Calculated properties

## Mo3TiN4 (space group Pm-3m)
r²SCAN results
magnetisation: 0.074 T
spin polarisation at Fermi level: 3 %

## ScPd2Ba3O9 (space group P-3m1)
r²SCAN results
magnetisation: 0.058 T
spin polarisation at Fermi level: -90 %

## Co2Li4OF7 (space group Pc)
r2SCAN+U results
magnetisation: 0.081 T

## Fe6NiRh (space group Cmmm)
r²SCAN results
magnetisation: 2.29 T
spin polarisation at Fermi level: -39 %

## ZnAgBa3 (space group C2/m)
r²SCAN results
magnetisation: 0.005 T
spin polarisation at Fermi level: 6 %

## NpBe2TlCl8 (space group R-3)
r2SCAN+rVV10 results
magnetisation: 0.16 T

## FeRu2(CO)6Cl6·8H2O (space group P-1)
r2SCAN+U+rVV10 results
magnetisation: 0.082 T

## InAgNi4 (space group F-43m)
r²SCAN results
magnetisation: 0.24 T
spin polarisation at Fermi level: -46 %

## TiCo2Cu (space group P4/mmm)
r²SCAN results
magnetisation: 0.22 T
spin polarisation at Fermi level: -81 %

## CrTi2Ge2 (space group P4/mbm)
r²SCAN results
magnetisation: 0.17 T
spin polarisation at Fermi level: 14 %

## MnCdCaF6 (space group P42nm)
r2SCAN+U results
magnetisation: 0.44 T

## CuV2Sb3 (space group P-4m2)
r²SCAN results
magnetisation: 0.22 T
spin polarisation at Fermi level: -56 %

## PuPbLi2Br8 (space group P-1)
r2SCAN+rVV10 results
magnetisation: 0.12 T

## Cu6LuO8I (space group Fm-3m)
r²SCAN results
magnetisation: 0.24 T
spin polarisation at Fermi level: 99 %

## AlPdSc4 (space group F-43m)
r²SCAN results
magnetisation: 0.079 T
spin polarisation at Fermi level: 39 %

## La5Np2S12 (space group C2/m)
r2SCAN+rVV10 results
magnetisation: 0.11 T

## C8H22N8NiO10 (space group P-1)
r2SCAN+rVV10 results
magnetisation: 0.060 T

## Pu2MnNa3Se6 (space group C2/m)
r2SCAN+rVV10 results
magnetisation: 0.55 T
spin polarisation at Fermi level: 100 %

## CuPd3Ni2 (space group P4/mmm)
r²SCAN results
magnetisation: 0.39 T
spin polarisation at Fermi level: -73 %

## Cr3TeO8 (space group P63mc)
r2SCAN+U results
magnetisation: 0.69 T

## Ru2FeNb (space group Fm-3m)
r²SCAN results
magnetisation: 0.95 T
spin polarisation at Fermi level: -30 %

## UPa3Rb4O12 (space group Im-3m)
r²SCAN results
magnetisation: 0.035 T

## Tl3Np2ZrS6 (space group C2/m)
r2SCAN+rVV10 results
magnetisation: 0.34 T
spin polarisation at Fermi level: 100 %

## MnCuKSe3 (space group P21/m)
r²SCAN results
magnetisation: 0.26 T
spin polarisation at Fermi level: 73 %